DFT results

Compound, Symmetry, Case, Functional, Result
hexagonal CoMnGe, -, -, PBEsol+DMFT, maximum PM-phase persistent d-shell moment 3.139 Bohr magnetons; max. d-shell μ_inst 3.380 Bohr magnetons
ScMnAsO, P4/nmm, -, PBEsol+DMFT, maximum PM-phase persistent d-shell moment 3.186 Bohr magnetons; max. d-shell μ_inst 3.433 Bohr magnetons
W3Co, Pm-3n, -, PBEsol+DMFT, maximum PM-phase persistent d-shell moment 0.448 Bohr magnetons; max. d-shell μ_inst 1.545 Bohr magnetons; quasiparticle mass renormalization 1.306
tetragonal PdCu2Cr, No. 123, same cell size and shape as CrPt2Pd, PBEsol+DMFT, maximum PM-phase persistent d-shell moment 4.433 Bohr magnetons; max. d-shell μ_inst 4.503 Bohr magnetons